Calculated properties

DFT (PBEsol) run on orthorhombic K2TlCl3 (space group Immm) finished: Debye temperature (elastic) = 172.0 K
DFT (PBEsol) run on rhombohedral MgCd4S2Se3 (space group R3m), in the unit cell of MgZn4S2Se3 finished: calculated energy gap = 0.9 eV
Stillinger-Weber (force field) run on monoclinic Cd4Zn2SeS3Te2 (space group C2), (001) plane strained biaxially by -4.5% (remark: without LO-TO splitting) finished: highest-frequency Γ mode without LO–TO splitting = 439 cm⁻¹
AM05 run on tetragonal AuGaTe2 (space group I-42d) finished: VRH shear modulus G = 18.87 GPa, modulus of elasticity (Hill average) = 50.63 GPa, elastic tensor component C11 = 69.89 GPa, elastic tensor component C12 = 46.69 GPa, elastic tensor component C13 = 45.04 GPa, elastic tensor component C33 = 66.33 GPa
DFT (PBEsol) run on rhombohedral B7NAs6 (space group R3) finished: softest optical mode frequency at q = 0 (negative if unstable) = 186.3 cm⁻¹, average electronic part of the relative permittivity = 9.943, polarization-averaged long-wavelength refractive index = 3.153, birefringence n∥ − n⊥ relative to the optic axis = 0.021
PET-OMat-S (machine-learned potential) run on tetragonal RuCd2 (space group I4/mcm) finished: E_f = 0.3 eV atom⁻¹
r2SCAN+D4 run on tetragonal Au2AlBSe4 (space group I-4) (remark: without LO-TO splitting) finished: highest-frequency Γ mode without LO–TO splitting = 531 cm⁻¹
GW (G0W0@r2SCAN) run on tetragonal scheelite bismuth orthovanadate, -1% axial strain in the [001] direction finished: calculated minimum direct energy gap = 3.503 eV
DFT (r2SCAN) run on orthorhombic osmium monoboride (space group Immm) finished: cell volume per atom = 10 Å3/atom
DFT (LDA) run on trigonal ZrSn2O6 (space group P-31m) finished: elastic tensor component C33 = 237.2 GPa, elastic tensor component C44 = 136.0 GPa, Poisson's ratio (Voigt–Reuss–Hill average) = 0.290, isotropic aggregate VP = 7.171 km s⁻¹, aggregate shear-wave velocity VS = 3.898 km s⁻¹, Debye temperature (elastic) = 568.9 K
DFT (r2SCAN) run on rhombohedral NaGaIn2I6 (space group R-3) finished: conduction-band effective mass = 2.26 m0
revTPSS run on monoclinic NbVB8 (space group C2/m), 3 GPa finished: calculated energy gap = 0.0 eV
hybrid DFT (HSE06) run on orthorhombic Zn3TaVO8 (space group Cmc2_1) finished: highest Γ-point phonon frequency of the simulation cell = 906.2 cm⁻¹, Zn3V2O8–Zn3Ta2O8 mixing energy (Cmce endmembers as reference) = -1.877 meV atom⁻¹
DFT (LDA) run on tetragonal Sc3VRu4 (space group P4/mmm) finished: E_f = -0.5 eV atom⁻¹
DFT (PBEsol) run on SrLuAgSe3 (space group Cmcm) finished: softest optical mode frequency at q = 0 (negative if unstable) = 37.26 cm⁻¹, average electronic part of the relative permittivity = 7.901, polarization-averaged long-wavelength refractive index = 2.811
DFT (r2SCAN) run on tetragonal TiGaAl (space group P4/nmm), in the unit cell of HfGaAl finished: density of states within about 0.2 eV of the Fermi energy = 0.549 states/eV per atom, intraband plasma frequency ωp (isotropic average) = 3.141 eV, Drude plasma energy ħω_p along the c axis = 3.419 eV, mean ρ0 × λ over crystal directions = 17.11 10⁻¹⁶ Ω m², in-plane ρ0 × λ (⊥ c) = 19.02 10⁻¹⁶ Ω m², out-of-plane (c-axis) ρλ product = 14.24 10⁻¹⁶ Ω m²
hybrid DFT (HSE06) run on monoclinic Rb4HClBr2 (space group P2/m), -1% axial strain in the [001] direction finished: cell volume per atom = 38 Å3/atom
DFT (LDA) run on tetragonal Y3Zn (space group P4/mmm) (remark: without LO-TO splitting) finished: highest-frequency Γ mode without LO–TO splitting = 149 cm⁻¹
DFT (PBEsol) run on ScHfRh2 (space group Fm-3m) finished: a = 6.422 angstrom, crystallographic density Dx = 10.76 g/cm³, mean nearest-neighbor separation = 2.781 angstrom, average distance from Hf to its 8 nearest neighbors = 2.781 angstrom
TASK run on cubic Cs2LiAlCl6 (space group Fm-3m) finished: conduction-band effective mass = 0.66 m0
DFT (PBEsol) run on trigonal ScCu2GaO4 (space group P-3m1), 12 GPa finished: cell volume per atom = 11 Å3/atom
BEEF-vdW run on cubic sodium zinc antimonide (space group F-43m) (remark: without LO-TO splitting) finished: highest-frequency Γ mode without LO–TO splitting = 203 cm⁻¹
DFT (PBEsol) run on NbSbP2O10 (space group P4mm), +1.6% biaxial strain in the (001) plane finished: elastic strain energy = 6.865 meV atom⁻¹, average in-plane stress (tensile positive) = 5.744 GPa
hybrid DFT (HSE06) run on tetragonal bismuth(III) arsenate (space group I4_1/a) finished: softest optical mode frequency at q = 0 (negative if unstable) = 68.54 cm⁻¹